At the DFT-r2SCAN level, a neutral lead interstitial ($\mathrm{Pb_{i}}$) in Ba$_2$PbB$_6$O$_{12}$ (No. 148) (42-atom cell, from the pure elements) shows an E$_f$ of 2.63 eV.
According to DFT-r2SCAN, a substitutional selenium impurity at the arsenic site ($\mathrm{Se_{As}}$) in In$_2$AlAs$_2$Sb (No. 119) (1 in 10) has a calculated largest gap near E$_F$ of 0.306 eV and a calculated occupied-unoccupied gap of 0.000 eV.
At the DFT-PBEsol level, Y3AuAl3Si2 (P31m) shows a N(E) within ~0.4 eV of E$_F$ of 0.454 states/eV per atom.
At the DFT-HSE06 level, a (11$\bar{2}$0)-oriented In$_3$GaP$_2$Sb$_2$ surface (No. 160) (4.3 Å film) shows a conduction band minimum below the vacuum level of 3.47 eV.
According to OFR2, a substitutional copper impurity at the platinum site ($\mathrm{Cu_{Pt}}$) in Sc$_3$Pt$_2$Au (No. 123) (1 in 8) has a N(E) within ~0.4 eV of E$_F$ of 0.632 states/eV per atom.
According to DFT-PBEsol, a substitutional iron impurity at the tantalum site ($\mathrm{Fe_{Ta}}$) (site 3 of 3) in α-pentatantalum trisilicide (No. 140) (10% Fe) has a N(E) within ~0.4 eV of E$_F$ of 0.460 states/eV per atom, a degree of spin polarisation around E$_F$ of -8.57 %, a total magnetization of the cell of 2.408 μ_B and a maximum local spin moment of 2.160 μ_B.
At the LDA (VWN) level, Zr$_3$Ni$_4$Ge$_2$Si$_2$ (No. 71) shows a N(E) within ~0.4 eV of E$_F$ of 0.416 states/eV per atom.
At the DFT-PBEsol level, InSn$_5$GaBi (No. 123) shows a R(589 nm) of 87.06 %, a refractive index at 589 nm of 1.619, a k (589 nm) of 6.569, a refractive index at 193 nm of 0.180 and a k (193 nm) of 2.098.
At the DFT-r2SCAN level, a (10$\bar{1}$0)-oriented Hf$_6$PtP$_2$ surface (No. 189) (19.0 Å film) shows a γ$_{surf}$ of 1.71 J m-2.
According to mTASK, Cs$_2$IBr$_3$F$_2$ (No. 107) has an effective mass of electrons of 0.73 m_e.
At the DFT (LDA) level, the (010) surface of Ag3Al5 (Cm) (4.4 Å film) shows a WF of 4.53 eV.
According to r2SCAN+SOC, a (0001)-oriented Au$_2$Ga$_2$Sb surface (No. 194) (19.2 Å film) (remark: doubtful) has a N(E) within ~0.2 eV of E$_F$ of 0.265 states/eV per atom.
At the DFT-r2SCAN level, ScPd (No. 63) shows a N(E) within ~0.2 eV of E$_F$ of 0.654 states/eV per atom and an average band velocity magnitude at E$_F$ of 4.433 10⁵ m/s.
According to optB88-vdW, a (10$\bar{1}$1)-oriented Y$_4$Rh$_2$Au surface (No. 166) (12.4 Å film) (remark: doubtful: it includes the strain energy of another functional's geometry) has a γ$_{surf}$ of 1.46 J m-2.
At the HISS level, the Tl₂PtCl₄Br₂(101) surface (I4/mmm) (22.8 Å thick film) shows an ionization energy of 7.81 eV.
According to vdW-DF-cx, neutral lithium in an interstitial position ($\mathrm{Li_{i}}$) in Ca$_2$AgO$_6$I (No. 146) (30-atom cell, from the pure elements) (remark: doubtful: it includes the strain energy of another functional's geometry) has an E$_f$ of -2.62 eV.